Relaxed structures from a DFT study of these cases, among others:
- the reaction Ga* + F* + CH3OH(g) → Ga(OCH3)* + HF(g) at the added Ga atom (originally bonded to 6 F) on GaF3(01-12) with one added GaF3 unit
- the reaction Ga(OCH3)* + 2 F* → GaF2(OCH3)(g) at the added Ga atom (originally bonded to 6 F) on GaF3(01-12) with one added GaF3 unit
- the reaction Ga* + 3 F* → GaF3(g) at the added Ga atom (originally bonded to 6 F) on GaF3(01-12) with one added GaF3 unit
- the reaction Ga* + 3 F* + CH3OH(g) → GaF2(OCH3)(g) + HF(g) at the added Ga atom (originally bonded to 6 F) on GaF3(01-12) with one added GaF3 unit
- the etch reaction GaF3(s) + CH3OH(g) → GaF2(OCH3)(g) + HF(g) of bulk GaF3 (R-3c)
- gaseous GaF2(OCH3)
- the reaction Ga* + F* + Si(CH3)3(OCH3)(g) → Ga(OCH3)* + SiF(CH3)3(g) at the added Ga atom (originally bonded to 6 F) on GaF3(01-12) with one added GaF3 unit
- the reaction Ga* + 3 F* + Si(CH3)3(OCH3)(g) → GaF2(OCH3)(g) + SiF(CH3)3(g) at the added Ga atom (originally bonded to 6 F) on GaF3(01-12) with one added GaF3 unit

They can include metastable forms and reference structures, such as a clean host or a free molecule. Learned potentials proposed many of the starting structures, and made any amorphous part.

A slab (CF146Ga49H3O), relaxed in r2SCAN+rVV10 with the first 56 atoms held:
200
Lattice="14.2072 0 0 0.9766 14.1736 0 0 0 32.5" pbc="T T F"
F 6.819 0.623 6
F 13.922 0.623 6
F 3.511 4.167 6.001
F 10.614 4.166 6
F 7.306 7.71 6
F 14.411 7.71 6.001
F 3.999 11.253 6.001
F 11.103 11.253 6
F 2.131 0.551 7.268
F 9.235 0.551 7.268
F 4.355 1.89 7.332
F 11.459 1.89 7.331
F 5.927 4.095 7.269
F 13.031 4.095 7.268
F 1.047 5.433 7.332
F 8.151 5.433 7.331
F 2.62 7.638 7.269
F 9.723 7.638 7.268
F 4.843 8.977 7.332
F 11.947 8.977 7.331
F 6.415 11.182 7.269
F 13.519 11.181 7.269
F 1.536 12.52 7.332
F 8.639 12.52 7.331
Ga 0.254 0.226 7.605
Ga 7.357 0.226 7.605
Ga 4.05 3.77 7.606
Ga 11.153 3.77 7.605
Ga 0.742 7.313 7.606
Ga 7.846 7.313 7.605
Ga 4.538 10.857 7.606
Ga 11.642 10.857 7.605
Ga 3.792 0.278 8.02
Ga 10.896 0.278 8.02
Ga 0.484 3.821 8.02
Ga 7.588 3.821 8.02
Ga 4.28 7.365 8.02
Ga 11.384 7.365 8.02
Ga 0.973 10.908 8.02
Ga 8.076 10.908 8.02
F 7.137 2.047 8.249
F 14.241 2.047 8.249
F 2.252 3.317 8.225
F 9.355 3.317 8.225
F 3.829 5.591 8.25
F 10.933 5.591 8.249
F 6.048 6.86 8.226
F 13.151 6.86 8.225
F 7.626 9.134 8.249
F 14.729 9.134 8.25
F 2.74 10.403 8.226
F 9.844 10.403 8.225
F 4.318 12.678 8.249
F 11.421 12.678 8.249
F 6.536 13.947 8.225
F 13.639 13.947 8.225
F 4.574 3.446 9.466
F 11.67 3.443 9.464
F 1.243 6.999 9.488
F 8.353 6.996 9.467
F 5.07 10.531 9.46
F 12.142 10.563 9.499
F 1.749 14.074 9.465
F 8.851 14.083 9.468
F 3.412 0.878 9.71
F 10.526 0.864 9.717
F 7.215 4.424 9.71
F 14.324 4.404 9.715
F 3.938 7.969 9.713
F 11.014 7.981 9.696
F 7.716 11.515 9.711
F 14.787 11.521 9.696
F 2.955 11.513 10.812
F 5.759 0.89 10.855
F 12.871 0.881 10.874
F 1.014 2.22 10.896
F 8.113 2.248 10.876
F 2.467 4.408 10.861
F 9.564 4.434 10.868
F 4.849 5.777 10.88
F 11.915 5.775 10.855
F 6.271 7.997 10.904
F 1.516 9.31 10.873
F 8.599 9.338 10.879
F 10.062 11.539 10.92
F 5.296 12.872 10.872
F 12.403 12.867 10.928
F 13.375 7.956 10.954
Ga 0.462 0.449 11.222
Ga 7.564 0.474 11.221
Ga 4.272 4.01 11.219
Ga 11.37 4.005 11.22
Ga 8.064 7.559 11.227
Ga 4.75 11.093 11.208
Ga 0.99 7.526 11.276
Ga 11.862 11.093 11.295
Ga 11.605 7.554 11.442
Ga 1.208 11.087 11.428
Ga 4.021 0.47 11.476
Ga 11.12 0.47 11.493
Ga 0.722 3.994 11.485
Ga 7.819 4.023 11.478
Ga 4.531 7.553 11.488
Ga 8.309 11.115 11.484
F 2.214 0.037 11.825
F 9.306 0.061 11.837
F 3.735 2.297 11.843
F 10.823 2.303 11.832
F 6.015 3.588 11.833
F 13.116 3.573 11.821
F 7.512 5.849 11.841
F 2.76 7.062 11.789
F 9.795 7.113 11.78
F 4.218 9.386 11.844
F 11.293 9.37 11.817
F 13.632 10.647 11.829
F 6.495 10.685 11.821
F 0.921 12.916 11.833
F 7.995 12.944 11.838
F 0.429 5.802 11.855
F 0.093 1.038 13.022
F 7.17 1.124 12.986
F 3.9 4.645 12.993
F 11.006 4.631 13
F 0.803 8.072 13.043
F 7.815 8.191 13.036
F 4.373 11.74 12.977
F 11.574 11.665 13.092
F 4.546 0.126 13.241
F 11.656 0.168 13.247
F 1.275 3.629 13.24
F 8.353 3.68 13.237
F 11.887 7.144 13.223
F 8.833 10.785 13.237
F 1.836 10.856 13.164
F 5.07 7.235 13.256
F 12.25 9.442 14.348
F 2.433 0.975 14.423
F 9.535 1.08 14.428
F 13.39 4.5 14.412
F 8.67 6.001 14.42
F 6.732 11.685 14.41
F 13.902 11.834 14.401
F 4.832 2.435 14.482
F 11.941 2.44 14.487
F 6.263 4.566 14.462
F 1.701 5.917 14.513
F 2.995 8.183 14.5
F 5.346 9.539 14.522
F 9.095 13.112 14.489
Ga 0.631 0.722 14.733
Ga 7.742 0.733 14.68
Ga 4.459 4.238 14.684
Ga 11.588 4.239 14.69
Ga 4.939 11.328 14.666
Ga 8.275 7.775 14.758
F 13.691 7.043 14.913
Ga 1.235 7.699 14.891
F 14.761 9.547 14.947
Ga 12.109 11.287 14.864
F 1.997 13.07 14.866
Ga 1.407 11.27 14.971
Ga 4.243 0.672 15.087
Ga 11.317 0.693 15.1
Ga 0.99 4.226 15.077
Ga 8.078 4.243 15.079
Ga 11.964 7.703 15.056
Ga 4.768 7.77 15.113
F 10.094 8.034 15.114
Ga 8.532 11.342 15.087
F 3.252 10.858 15.323
F 6.099 0.281 15.39
F 13.191 0.295 15.431
F 2.837 3.759 15.415
F 9.929 3.819 15.372
F 6.622 7.31 15.4
F 8.043 9.483 15.4
F 10.345 10.895 15.377
F 4.774 12.982 15.449
F 11.825 13.06 15.401
F 0.534 2.384 15.488
F 7.597 2.406 15.453
F 4.315 5.911 15.456
F 11.48 5.889 15.54
F 12.803 10.786 16.529
F 3.831 1.217 16.688
F 10.958 1.297 16.697
F 0.557 4.791 16.673
F 7.753 4.871 16.671
O 1.149 8.124 16.738
F 4.457 8.296 16.748
F 12.501 8.307 16.723
F 8.1 11.873 16.69
F 1.087 11.053 16.775
Ga 14.079 9.491 17.126
H 2.551 6.813 17.516
C 1.653 7.325 17.85
H 0.896 6.608 18.155
H 1.903 8.006 18.659
F 13.983 9.562 18.849

A slab (CF146Ga49H3O), relaxed in r2SCAN+rVV10 with the first 56 atoms held:
200
Lattice="14.2072 0 0 0.9766 14.1736 0 0 0 32.5" pbc="T T F"
F 6.819 0.623 6
F 13.922 0.623 6
F 3.511 4.167 6.001
F 10.614 4.166 6
F 7.306 7.71 6
F 14.411 7.71 6.001
F 3.999 11.253 6.001
F 11.103 11.253 6
F 2.131 0.551 7.268
F 9.235 0.551 7.268
F 4.355 1.89 7.332
F 11.459 1.89 7.331
F 5.927 4.095 7.269
F 13.031 4.095 7.268
F 1.047 5.433 7.332
F 8.151 5.433 7.331
F 2.62 7.638 7.269
F 9.723 7.638 7.268
F 4.843 8.977 7.332
F 11.947 8.977 7.331
F 6.415 11.182 7.269
F 13.519 11.181 7.269
F 1.536 12.52 7.332
F 8.639 12.52 7.331
Ga 0.254 0.226 7.605
Ga 7.357 0.226 7.605
Ga 4.05 3.77 7.606
Ga 11.153 3.77 7.605
Ga 0.742 7.313 7.606
Ga 7.846 7.313 7.605
Ga 4.538 10.857 7.606
Ga 11.642 10.857 7.605
Ga 3.792 0.278 8.02
Ga 10.896 0.278 8.02
Ga 0.484 3.821 8.02
Ga 7.588 3.821 8.02
Ga 4.28 7.365 8.02
Ga 11.384 7.365 8.02
Ga 0.973 10.908 8.02
Ga 8.076 10.908 8.02
F 7.137 2.047 8.249
F 14.241 2.047 8.249
F 2.252 3.317 8.225
F 9.355 3.317 8.225
F 3.829 5.591 8.25
F 10.933 5.591 8.249
F 6.048 6.86 8.226
F 13.151 6.86 8.225
F 7.626 9.134 8.249
F 14.729 9.134 8.25
F 2.74 10.403 8.226
F 9.844 10.403 8.225
F 4.318 12.678 8.249
F 11.421 12.678 8.249
F 6.536 13.947 8.225
F 13.639 13.947 8.225
F 4.573 3.448 9.468
F 11.67 3.443 9.465
F 1.249 6.994 9.481
F 8.351 6.996 9.468
F 5.069 10.53 9.459
F 12.142 10.563 9.499
F 1.749 14.073 9.465
F 8.853 14.084 9.468
F 3.412 0.881 9.708
F 10.527 0.864 9.717
F 7.216 4.424 9.71
F 14.327 4.402 9.717
F 3.938 7.966 9.715
F 11.008 7.983 9.693
F 7.717 11.517 9.71
F 14.793 11.516 9.701
F 2.953 11.512 10.82
F 5.762 0.892 10.853
F 12.872 0.88 10.874
F 1.014 2.219 10.899
F 8.116 2.249 10.876
F 2.467 4.408 10.867
F 9.565 4.434 10.869
F 4.846 5.779 10.887
F 11.914 5.774 10.852
F 6.268 7.996 10.914
F 13.372 7.955 10.938
F 1.517 9.312 10.873
F 8.598 9.337 10.877
F 10.063 11.538 10.918
F 5.298 12.874 10.865
F 12.404 12.866 10.928
Ga 0.463 0.448 11.221
Ga 7.565 0.474 11.221
Ga 4.273 4.01 11.223
Ga 11.371 4.005 11.221
Ga 8.063 7.558 11.229
Ga 4.751 11.095 11.206
Ga 0.987 7.526 11.26
Ga 11.863 11.093 11.296
Ga 11.603 7.554 11.436
Ga 1.21 11.086 11.442
Ga 4.023 0.47 11.474
Ga 11.121 0.469 11.492
Ga 0.723 3.994 11.49
Ga 7.821 4.023 11.478
Ga 4.527 7.554 11.494
Ga 8.31 11.115 11.482
F 2.216 0.035 11.822
F 9.307 0.061 11.838
F 3.737 2.296 11.844
F 10.824 2.302 11.832
F 6.017 3.588 11.833
F 13.116 3.574 11.823
F 7.512 5.848 11.843
F 2.752 7.068 11.793
F 9.795 7.112 11.778
F 4.215 9.388 11.842
F 11.294 9.369 11.816
F 13.632 10.644 11.831
F 6.496 10.684 11.817
F 0.921 12.916 11.837
F 7.997 12.945 11.837
F 0.427 5.805 11.851
F 0.091 1.035 13.022
F 7.173 1.126 12.986
F 3.904 4.64 12.998
F 11.009 4.63 13.001
F 0.786 8.085 13.022
F 7.819 8.19 13.037
F 4.379 11.747 12.969
F 11.575 11.662 13.093
F 4.556 0.13 13.237
F 11.656 0.166 13.246
F 1.27 3.626 13.245
F 8.358 3.681 13.238
F 11.89 7.143 13.215
F 8.838 10.782 13.232
F 1.824 10.86 13.189
F 5.039 7.238 13.269
F 12.256 9.436 14.345
F 2.437 0.971 14.405
F 9.536 1.084 14.434
F 13.391 4.488 14.422
F 8.682 6.003 14.42
F 6.744 11.686 14.394
F 13.9 11.815 14.415
F 4.836 2.438 14.501
F 11.938 2.435 14.488
F 6.267 4.569 14.462
F 1.704 5.913 14.482
F 5.355 9.53 14.491
F 9.097 13.116 14.482
F 2.969 8.193 14.562
Ga 0.637 0.721 14.729
Ga 7.741 0.735 14.68
Ga 4.464 4.245 14.693
Ga 11.59 4.237 14.692
Ga 4.957 11.32 14.651
Ga 1.216 7.678 14.846
Ga 8.279 7.776 14.761
F 13.691 7.02 14.898
Ga 12.107 11.283 14.868
F 1.999 13.073 14.903
Ga 11.966 7.7 15.047
F 14.765 9.512 14.965
Ga 1.412 11.255 15.013
Ga 4.243 0.67 15.083
Ga 11.317 0.692 15.097
Ga 0.997 4.226 15.09
Ga 8.082 4.246 15.079
Ga 4.77 7.773 15.134
F 10.1 8.039 15.12
Ga 8.534 11.344 15.081
F 3.286 10.862 15.315
F 6.099 0.286 15.396
F 13.194 0.293 15.431
F 2.842 3.757 15.413
F 9.934 3.818 15.378
F 6.628 7.301 15.394
F 8.044 9.485 15.401
F 10.339 10.891 15.368
F 4.79 12.977 15.438
F 11.824 13.061 15.399
F 0.546 2.377 15.497
F 7.6 2.409 15.453
F 4.317 5.919 15.46
F 11.479 5.894 15.535
F 12.748 10.79 16.549
F 3.799 1.187 16.687
F 10.978 1.273 16.707
F 0.576 4.818 16.672
F 7.761 4.874 16.671
F 1.067 8.007 16.707
F 12.547 8.303 16.704
F 8.102 11.889 16.679
F 4.499 8.347 16.754
O 1.116 10.946 16.828
Ga 14.077 9.487 17.129
H 2.213 12.46 17.72
H 14.644 12.715 17.708
C 1.238 11.985 17.829
H 1.166 11.517 18.808
F 13.955 9.465 18.853

A slab (CF146Ga49H3O), relaxed in r2SCAN+rVV10 with the first 56 atoms held:
200
Lattice="14.2072 0 0 0.9766 14.1736 0 0 0 32.5" pbc="T T F"
F 6.819 0.623 6
F 13.922 0.623 6
F 3.511 4.167 6.001
F 10.614 4.166 6
F 7.306 7.71 6
F 14.411 7.71 6.001
F 3.999 11.253 6.001
F 11.103 11.253 6
F 2.131 0.551 7.268
F 9.235 0.551 7.268
F 4.355 1.89 7.332
F 11.459 1.89 7.331
F 5.927 4.095 7.269
F 13.031 4.095 7.268
F 1.047 5.433 7.332
F 8.151 5.433 7.331
F 2.62 7.638 7.269
F 9.723 7.638 7.268
F 4.843 8.977 7.332
F 11.947 8.977 7.331
F 6.415 11.182 7.269
F 13.519 11.181 7.269
F 1.536 12.52 7.332
F 8.639 12.52 7.331
Ga 0.254 0.226 7.605
Ga 7.357 0.226 7.605
Ga 4.05 3.77 7.606
Ga 11.153 3.77 7.605
Ga 0.742 7.313 7.606
Ga 7.846 7.313 7.605
Ga 4.538 10.857 7.606
Ga 11.642 10.857 7.605
Ga 3.792 0.278 8.02
Ga 10.896 0.278 8.02
Ga 0.484 3.821 8.02
Ga 7.588 3.821 8.02
Ga 4.28 7.365 8.02
Ga 11.384 7.365 8.02
Ga 0.973 10.908 8.02
Ga 8.076 10.908 8.02
F 7.137 2.047 8.249
F 14.241 2.047 8.249
F 2.252 3.317 8.225
F 9.355 3.317 8.225
F 3.829 5.591 8.25
F 10.933 5.591 8.249
F 6.048 6.86 8.226
F 13.151 6.86 8.225
F 7.626 9.134 8.249
F 14.729 9.134 8.25
F 2.74 10.403 8.226
F 9.844 10.403 8.225
F 4.318 12.678 8.249
F 11.421 12.678 8.249
F 6.536 13.947 8.225
F 13.639 13.947 8.225
F 4.573 3.448 9.467
F 11.67 3.443 9.464
F 1.248 6.994 9.481
F 8.351 6.996 9.467
F 5.069 10.53 9.459
F 12.142 10.563 9.499
F 1.749 14.073 9.465
F 8.853 14.084 9.467
F 3.412 0.881 9.708
F 10.527 0.864 9.716
F 7.215 4.424 9.71
F 14.327 4.402 9.717
F 3.938 7.966 9.714
F 11.008 7.984 9.693
F 7.717 11.517 9.71
F 14.793 11.516 9.701
F 2.953 11.512 10.82
F 5.762 0.891 10.852
F 12.872 0.88 10.874
F 1.014 2.219 10.899
F 8.115 2.249 10.876
F 2.468 4.409 10.867
F 9.565 4.434 10.869
F 4.846 5.779 10.886
F 11.914 5.775 10.852
F 6.269 7.996 10.914
F 13.372 7.955 10.939
F 1.518 9.312 10.872
F 8.599 9.337 10.877
F 10.063 11.538 10.918
F 5.298 12.874 10.865
F 12.404 12.866 10.928
Ga 0.464 0.447 11.222
Ga 7.565 0.474 11.221
Ga 4.273 4.009 11.222
Ga 11.371 4.005 11.221
Ga 8.064 7.558 11.229
Ga 4.751 11.094 11.206
Ga 0.987 7.526 11.26
Ga 11.863 11.093 11.296
Ga 11.603 7.554 11.436
Ga 1.21 11.086 11.442
Ga 4.023 0.47 11.474
Ga 11.121 0.469 11.492
Ga 0.724 3.994 11.49
Ga 7.821 4.023 11.478
Ga 4.527 7.554 11.494
Ga 8.311 11.115 11.482
F 2.216 0.034 11.822
F 9.307 0.061 11.837
F 3.737 2.296 11.844
F 10.825 2.302 11.832
F 6.017 3.588 11.833
F 13.116 3.574 11.822
F 7.512 5.849 11.843
F 2.752 7.068 11.793
F 9.795 7.111 11.778
F 4.215 9.388 11.842
F 11.294 9.369 11.815
F 13.633 10.644 11.831
F 6.497 10.684 11.817
F 0.922 12.915 11.838
F 7.996 12.944 11.837
F 0.428 5.806 11.852
F 0.091 1.034 13.022
F 7.172 1.126 12.986
F 3.904 4.639 12.998
F 11.009 4.63 13.001
F 0.788 8.088 13.022
F 7.82 8.19 13.037
F 4.379 11.747 12.969
F 11.576 11.663 13.093
F 4.556 0.13 13.237
F 11.656 0.166 13.246
F 1.271 3.625 13.244
F 8.357 3.681 13.237
F 11.888 7.144 13.215
F 8.839 10.782 13.232
F 1.823 10.857 13.19
F 5.041 7.236 13.268
F 12.254 9.437 14.344
F 2.437 0.972 14.403
F 9.535 1.083 14.434
F 13.392 4.487 14.42
F 8.681 6.003 14.421
F 6.746 11.685 14.395
F 13.902 11.815 14.413
F 4.835 2.438 14.503
F 11.938 2.436 14.486
F 6.267 4.57 14.463
F 1.706 5.912 14.478
F 5.357 9.529 14.487
F 9.096 13.116 14.482
F 2.97 8.194 14.56
Ga 0.637 0.722 14.73
Ga 7.74 0.735 14.68
Ga 4.464 4.246 14.693
Ga 11.59 4.237 14.691
Ga 4.959 11.319 14.651
Ga 1.217 7.676 14.845
Ga 8.28 7.776 14.761
F 13.692 7.019 14.893
Ga 12.108 11.284 14.868
F 2 13.073 14.904
Ga 11.968 7.7 15.046
F 14.76 9.511 14.97
Ga 1.413 11.256 15.012
Ga 4.242 0.67 15.084
Ga 11.317 0.693 15.097
Ga 0.997 4.226 15.089
Ga 8.082 4.246 15.079
Ga 4.771 7.774 15.132
F 10.1 8.038 15.121
Ga 8.536 11.344 15.082
F 3.288 10.861 15.313
F 6.098 0.286 15.396
F 13.195 0.294 15.432
F 2.842 3.758 15.414
F 9.934 3.819 15.376
F 6.629 7.302 15.394
F 8.045 9.485 15.4
F 10.341 10.89 15.368
F 4.791 12.976 15.438
F 11.825 13.062 15.399
F 0.546 2.379 15.498
F 7.599 2.409 15.452
F 4.317 5.92 15.461
F 11.481 5.894 15.535
F 12.75 10.789 16.548
F 3.791 1.18 16.688
F 10.98 1.279 16.706
F 0.576 4.823 16.669
F 7.762 4.871 16.672
F 1.073 8.003 16.705
F 12.551 8.302 16.702
F 8.105 11.888 16.681
F 4.505 8.346 16.753
O 1.12 10.947 16.825
Ga 14.082 9.486 17.123
H 2.275 12.416 17.718
H 14.713 12.723 17.74
C 1.288 11.968 17.837
F 13.965 9.461 18.848
H 1.219 11.488 18.811
